Calculations on a surface In atom (bonded to 4 O, and to 2 F of the adsorbate; 1.0 Å below the adsorbate-free surface's top heavy atom) beside reacted WF6 (split into F5W (on In and O) and F (on In)) on In2O3(111) (bixbyite, clean surface) (surface coverage 0.56 nm⁻²) with PBEsol ΔSCF on r2SCAN+rVV10 geometries (remark: its lab check passed, but had no case like this; its calibration, in a metal, may not carry over; other products may be lower) yield an In 3d5/2 binding energy (referenced to the vacuum level of the adsorbate-free surface, calibrated to one measured line) of 449.70 eV.